Task: estimate the PBEsol result for AlBN2 (Pmn2_1) (at 4 GPa).
Answer: wavenumber of the lowest-lying optical phonon at the Brillouin zone centre (negative if imaginary) 279.4 1/cm, directionally averaged lattice thermal conductivity κ_L at room temperature 89.72 W m-1 K-1 and average κ_L at room temperature (isotopically pure) 91.89 W m-1 K-1

Task: estimate the SevenNet-l3i5+D3(BJ) (machine-learned potential) result for monoclinic As2Te3.
Answer: wavenumber of the lowest-lying optical phonon at the Brillouin zone centre (negative if imaginary) 35.24 1/cm

Q: What does PET-MAD-S 1.6 (machine-learned potential) give for CuSnAsTe (R3m)?
A: The wavenumber of the lowest-lying optical phonon at the Brillouin zone centre (negative if imaginary) is 38.18 1/cm.

Task: estimate the PBEsol result for VGe2 (P6222) (on the lattice of TiGe2).
Answer: wavenumber of the lowest-lying optical phonon at the Brillouin zone centre (negative if imaginary) 102.0 1/cm

Q: What does CHGNet 0.3.0 (machine-learned potential) give for ordered GaSb0.75P0.25 (P-43m) (-1.5% [111] uniaxial strain)?
A: The wavenumber of the lowest-lying optical phonon at the Brillouin zone centre (negative if imaginary) is 49.69 1/cm.

Task: estimate the MACE-MPA-0 (machine-learned potential) result for Ba2SrHf3O9 (P-3m1).
Answer: wavenumber of the lowest-lying optical phonon at the Brillouin zone centre (negative if imaginary) -68.51 1/cm

Q: What does PBEsol give for Hf3ON (R3m)?
A: The wavenumber of the lowest-lying optical phonon at the Brillouin zone centre (negative if imaginary) is 80.94 1/cm.

Task: estimate the vdW-DF3-opt2 result for Ta5W (P-3m1) (at 16 GPa).
Answer: wavenumber of the lowest-lying optical phonon at the Brillouin zone centre (negative if imaginary) 112.4 1/cm

Q: What does HSE06 give for ZrNbZn (I4mm)?
A: The wavenumber of the lowest-lying optical phonon at the Brillouin zone centre (negative if imaginary) is 101.6 1/cm.

Q: What does rev-vdW-DF2 give for ZrMnCoGe (F-43m)?
A: The wavenumber of the lowest-lying optical phonon at the Brillouin zone centre (negative if imaginary) is 194.6 1/cm.

Task: estimate the EAM (force field) result for ordered W0.75Mo0.25Ta2 (Immm) (at 8 GPa).
Answer: wavenumber of the lowest-lying optical phonon at the Brillouin zone centre (negative if imaginary) 70.93 1/cm

Task: estimate the r2SCAN result for CsRb2InBr4 (P2/m) (+3.6% uniaxial strain along [010], other dimensions held).
Answer: wavenumber of the lowest-lying optical phonon at the Brillouin zone centre (negative if imaginary) -29.12 1/cm, one-third of the trace of the high-frequency dielectric tensor 2.838 and mean long-wavelength refractive index 1.685

Task: estimate the PBEsol result for ordered Mg0.25Cd0.25Zn0.5O (Amm2).
Answer: wavenumber of the lowest-lying optical phonon at the Brillouin zone centre (negative if imaginary) 47.90 1/cm

Q: What does PBEsol give for Sr4SnPbO8 (C2/m) (with the lattice vectors of Sr4TiSnO8)?
A: The wavenumber of the lowest-lying optical phonon at the Brillouin zone centre (negative if imaginary) is -78.13 1/cm, the one-third of the trace of the high-frequency dielectric tensor is 4.229 and the mean long-wavelength refractive index is 2.056.

Task: estimate the HSE06 result for FrRbAg2Te2 (P-3m1) (at 4.5 GPa).
Answer: wavenumber of the lowest-lying optical phonon at the Brillouin zone centre (negative if imaginary) 48.84 1/cm

Q: What does GFN1-xTB (tight binding) give for Ga5NP3As (Imm2)?
A: The wavenumber of the lowest-lying optical phonon at the Brillouin zone centre (negative if imaginary) is 57.86 1/cm.

Q: What does spline MEAM (force field) give for open-framework Si (Si24) (Cmcm) (+1.12% [010]/[001] shear strain)?
A: The wavenumber of the lowest-lying optical phonon at the Brillouin zone centre (negative if imaginary) is 67.98 1/cm.

Q: What does r2SCAN give for RaMg2TeS2 (Immm) (with the lattice vectors of RaMg2SeS2)?
A: The wavenumber of the lowest-lying optical phonon at the Brillouin zone centre (negative if imaginary) is 37.51 1/cm, the one-third of the trace of the high-frequency dielectric tensor is 5.316 and the mean long-wavelength refractive index is 2.306.

Q: What does PBEsol give for MgZn7O8 (P3m1) (+3% biaxial strain in the (0001) plane)?
A: The wavenumber of the lowest-lying optical phonon at the Brillouin zone centre (negative if imaginary) is 87.88 1/cm.

Q: What does PBEsol give for BaRhSbO6 (P312)?
A: The wavenumber of the lowest-lying optical phonon at the Brillouin zone centre (negative if imaginary) is 88.75 1/cm.

Task: estimate the HSE03 result for MgMnCo2 (P4/mmm) (ε_biax = -0.75% in the (001) plane) (remark: doubtful: it relaxed to a cell whose proportions differ from the given one's by over 8%).
Answer: wavenumber of the lowest-lying optical phonon at the Brillouin zone centre (negative if imaginary) 138.0 1/cm

Q: What does HSE03 give for In4Au4BiSb3 (P-43m)?
A: The wavenumber of the lowest-lying optical phonon at the Brillouin zone centre (negative if imaginary) is 33.49 1/cm.

Q: What does HSE06 give for L12 TiIr3 (ε_biax = +1% in the (111) plane)?
A: The wavenumber of the lowest-lying optical phonon at the Brillouin zone centre (negative if imaginary) is 125.6 1/cm.

Task: estimate the PBEsol result for Sc2Ni2Te (P-6m2).
Answer: wavenumber of the lowest-lying optical phonon at the Brillouin zone centre (negative if imaginary) 91.09 1/cm

Task: estimate the r2SCAN result for Rb2TiCl4Br2 (I4/mmm).
Answer: wavenumber of the lowest-lying optical phonon at the Brillouin zone centre (negative if imaginary) 23.98 1/cm

Q: What does r2SCAN give for Ca4GeS5 (I4) (at 2 GPa)?
A: The wavenumber of the lowest-lying optical phonon at the Brillouin zone centre (negative if imaginary) is 67.41 1/cm, the one-third of the trace of the high-frequency dielectric tensor is 5.832, the mean long-wavelength refractive index is 2.415 and the extraordinary minus ordinary refractive index is 0.028.

Task: estimate the PBEsol result for ordered PbS0.6Te0.4 (C2/m).
Answer: wavenumber of the lowest-lying optical phonon at the Brillouin zone centre (negative if imaginary) 26.89 1/cm

Q: What does PBEsol give for MgCdH2O2F2 (Pm)?
A: The wavenumber of the lowest-lying optical phonon at the Brillouin zone centre (negative if imaginary) is 105.5 1/cm, the one-third of the trace of the high-frequency dielectric tensor is 2.803 and the mean long-wavelength refractive index is 1.674.

Task: estimate the PET-OMAD-S (machine-learned potential) result for Ta3C2 (R-3c).
Answer: wavenumber of the lowest-lying optical phonon at the Brillouin zone centre (negative if imaginary) 135.0 1/cm

Q: What does rev-vdW-DF2 give for ordered Mg0.5Cd0.5Se (P4/mmm)?
A: The wavenumber of the lowest-lying optical phonon at the Brillouin zone centre (negative if imaginary) is 50.44 1/cm.

Task: estimate the EAM (force field) result for CoPdNi4 (Cmmm) (ε_biax = +0.75% in the (001) plane).
Answer: wavenumber of the lowest-lying optical phonon at the Brillouin zone centre (negative if imaginary) 140.1 1/cm

Q: What does PBEsol give for Li2CrO2 (P-3m1) (remark: not the ground state)?
A: The wavenumber of the lowest-lying optical phonon at the Brillouin zone centre (negative if imaginary) is -104.5 1/cm.